Calculated properties

We ran optB88-vdW on Ca2Pd3Si (R-3m) (ε_biax = -1% in the (11-20) plane) and found that its density of states within about 0.2 eV of the Fermi level is 0.339 states/eV per atom, its energy relative to the unstrained cell is 2.122 meV/atom and its mean in-plane stress, positive in tension is -1.938 GPa.